| Crystal | Case | Functional | Remark | Zero-point contribution to the precursor-state energy (referenced to the gas-phase molecule and pristine glass) [eV] | Zero-point energy correction to the transition-state energy relative to the free gas and the empty glass [eV] | Change in zero-point energy on reaction (from the free molecule and the empty glass) [eV] |
|---|---|---|---|---|---|---|
| amorphous SiOₓ with x = 1.5 (modelled as Si44O66) | reaction Si-O + HCl → Si-Cl + H-O of one molecule with one Si-O bond, at one 1.63 Å bond picked as typical, with the attacked Si bonded to 4 O, and the leaving O to 2 Si at an angle of 156° to the bond | r2SCAN+rVV10 | the glass is a bond-switching model | 0.07 | 0.12 | 0.14 |
| GeS2 in the amorphous state | reaction Ge-S + NH3 → Ge-NH2 + H-S of one molecule with one Ge-S bond, attack at the Ge of one GeS4 unit, 2.21 Å bond taken as typical, leaving S shared by 2 Ge with a bridging angle of 99° | r2SCAN+rVV10 | a learned potential made the glass | 0.10 | -0.07 | -0.01 |